I substituting for Br in cubic CsYbBr3 in Pm-3m (1 in 24) was studied in PET-OMat-S+D3(BJ) (machine-learned potential), where its energy of substitution equals 0.69 eV. The Nb_Zr defect (next to 3 Si and 4 Zn) in monoclinic Zr2ZnSi in C2, monoclinic (1 in 14) was studied in vdW-DF-cx (remark: doubtful: it includes the strain energy of another functional's geometry), where its energy of substitution equals 0.68 eV. Within r2SCAN+D3(BJ), the In_Sn defect (next to 6 S) in trigonal ZrSnS2Te2 in P3m1, trigonal (1 in 8) is found to have an energy of substitution of -0.64 eV. Within HSE06 hybrid DFT, the Ca_Mg defect in monoclinic MgMoF5 in C2/c, monoclinic (1 in 4) (remark: not the ground state; doubtful: it includes the strain energy of another functional's geometry) is found to have an energy of substitution of -1.38 eV. The P_N defect in tetragonal Ga4NAs2Sb in I-4, tetragonal (1 in 4) was studied in GGA-PBEsol, where its energy of substitution equals -0.32 eV. Within MACE-MPA-0 (machine-learned potential), the W_Mo defect (next to 4 Nb and 4 Ta) in orthorhombic ordered Ta0.25Nb0.75Mo in Pmmm, orthorhombic (1 in 16) is found to have an energy of substitution of 0.18 eV. The Nb_Ti defect in L12 TiRh3 (1 in 8) was studied in HSE06 hybrid DFT, where its energy of substitution equals 0.18 eV. Within r2SCAN meta-GGA, the In_Zn defect (site 2 of 2) in hexagonal La4Zn3Si5 in P-6m2, hexagonal (1 in 9) (remark: doubtful) is found to have an energy of substitution of 0.29 eV. The Mo_Nb defect in tetragonal MgNbPd6 in P4/mmm, tetragonal (1 in 4) was studied in SevenNet-0 (machine-learned potential), where its energy of substitution equals 1.25 eV. K substituting for Rb in Cs2RbAlCl6 in Fm-3m (1 in 4) was studied in HSE06 hybrid DFT, where its energy of substitution equals -0.10 eV. Within HSE06 hybrid DFT, Pt substituting for Pd in PdBiSe in P213 (1 in 8) is found to have an energy of substitution of 0.03 eV. The Ir_Ta defect (3-fold site) in hexagonal perovskite Ba5Ta4O15 (1 in 4) was studied in HSE06 hybrid DFT (remark: doubtful: it includes the strain energy of another functional's geometry), where its energy of substitution equals 9.12 eV. The Hf_Zr defect in tetragonal ScZr2Al in P4/mmm, tetragonal (1 in 16) was studied in WC (remark: doubtful: it includes the strain energy of another functional's geometry), where its energy of substitution equals 0.13 eV. Within GGA-PBEsol, the B_C defect (site 5 of 5) in trigonal SiC in P3m1, trigonal (1 in 20) (remark: doubtful) is found to have an energy of substitution of 2.03 eV. Within PET-MAD-S 1.6 (machine-learned potential), the I_Se defect (next to 1 Sb and 2 Y) in monoclinic K2YSbSe4 in P2/m, monoclinic (1 in 16) is found to have an energy of substitution of 0.36 eV. Within GAM, Ru substituting for Ir (site 1 of 3) in Ir3PtGe4 in Pm (1 in 12) is found to have an energy of substitution of 0.26 eV.